amorphous InGaZnO4 of low density (4.75 g/cm³), O atom (neighbours Zn at 1.79 Å (which has 3 O), In at 2.09 Å (5 O), In at 2.26 Å (5 O); 3.45 Å from the defect) at an O vacancy (charge +1; the missing O was bonded to 2 In and 1 Zn; nearest metals In at 2.0 Å, In at 2.5 Å, Zn at 2.7 Å, Ga at 3.3 Å and In at 3.6 Å)
functional: HSE06 on r2SCAN geometries
remark: not checked against measurements; a learned potential made the glass; this form is never the stable one in HSE06
A<sub>iso</sub>(¹⁷O): -44.2 MHz
oxygen-17 principal hyperfine parameter A of smallest magnitude: -27.4 MHz
intermediate-magnitude principal value of the ¹⁷O hyperfine tensor: -27.6 MHz
principal value of A(¹⁷O) with the largest magnitude: -77.5 MHz